DFT results

1. SiO2(101) (α-cristobalite, 4.9 single silanols/nm²), band of the torsion of OH bonded to Si (mixed with the bend of OH bonded to Hf; one mode per cell) at the reacting site after the step O-Hf(C5H5)(OH)2* + H2O → O-Hf(OH)3* + CpH (earlier: HfCp(NMe2)3 binds at O-H and loses NMe2 as HNMe2, then H2O replaces the grafted group's NMe2 with OH, releasing HNMe2 (twice)), 1.6 nm² cell: r2SCAN+rVV10 (remark: not checked against measurements; the product may have lower forms) IR intensity per cell from the dynamic dipole normal to the surface 3.6 km/mol